With DFT-HSE06, we obtain for the (010) surface of Sc3Co2Si4 (C2/m) (3.9 Å film) a theoretical Eg of 0.00 eV.
With DFT-r2SCAN, we obtain for substitutional bismuth on the tantalum site (Bi_{Ta}) in ZrTi2TaN4 (P2/m) (1 in 4) an a-axis lattice constant of 5.394 Å, a unit cell dimension b of 3.125 Å, a c-axis length of 5.416 Å, an average bond length at the dopant site (6 nearest neighbors) of 2.358 Å and a ΔV_atom/V_atom of 3.422 %.
With DFT-r2SCAN, we obtain for the Sr2LaF8(001) surface (Immm) (6.1 Å film) a D(E) averaged from about 0.2 eV below to about 0.2 eV above EF of 1.034 states/eV per atom.
Calculations on Zr4Zn2S (C2/m) with DFT-PBEsol yield a volume per atom of 18.8 A^3/atom.
With PET-MAD-S 1.6 (machine-learned potential), we obtain for Hf2Pt3Pd (P4mm) a Hill-averaged shear modulus GH of 48.30 GPa, a Hill Young's modulus EH of 132.2 GPa, an elastic stiffness constant C11 of 194.4 GPa, an elastic stiffness constant C12 of 170.4 GPa, an elastic stiffness constant C13 of 133.0 GPa and an elastic stiffness constant C33 of 253.3 GPa.
Calculations on LiCuAlGaSe4 (I-4) with DFT-HSE06 (remark: doubtful) yield a harmonic average of the effective mass of holes over crystal directions of 0.540 mₑ.
With PBEsol+DMFT, we obtain for the HfZrRuCo(110) surface (F-43m) (6.7 Å film) a largest paramagnetic-state d-shell local moment at long times of 0.443 μ_B, a maximum short-time (τ = 0) d-shell moment of 1.518 μ_B and a quasiparticle mass enhancement factor m*/mb of 1.273.
With DFT-r2SCAN, we obtain for Sr2MgBi2 (Cmc21) a theoretical Eg of 1.02 eV.
With DFT-PBEsol, we obtain for the Ti4C2AsP(11-20) surface (P-6m2) (6.3 Å film) a D(E) averaged from about 0.2 eV below to about 0.2 eV above EF of 0.613 states/eV per atom.
With DFT-PBEsol, we obtain for PdTl2 (I4/mcm) a D(E) averaged from about 0.2 eV below to about 0.2 eV above EF of 0.417 states/eV per atom.
Calculations on Sr3In2As4 (C2/m) with HSE12s (remark: doubtful) yield a harmonic average of the effective mass of holes over crystal directions of 0.261 mₑ.
Calculations on CoNi2Cu (P4/mmm) with DFT-r2SCAN yield a D(E) averaged from about 0.4 eV below to about 0.4 eV above EF of 0.805 states/eV per atom, a near-EF spin polarization of -63.79 % and a maximum local spin moment of 2.006 μ_B.
Calculations on a neutral palladium-on-nickel antisite defect (Pd_{Ni}) in ScPdNi4 (F-43m) (24-atom cell) with DFT-HSE06 yield a D(E) averaged from about 0.4 eV below to about 0.4 eV above EF of 0.642 states/eV per atom.
Calculations on the Hf2TiC2(100) surface (C2/m) (9.5 Å film) with r2SCAN+SOC yield a D(E) averaged from about 0.2 eV below to about 0.2 eV above EF of 0.566 states/eV per atom.
Calculations on the BaAuSbTe3(010) surface (P21/m) (4.4 Å film) with DFT-PBEsol yield an E_vac − E_VBM of 4.51 eV.
With DFT-HSE06, we obtain for PbGe3Si4C4Sn4 (C2) a theoretical Eg of 0.58 eV.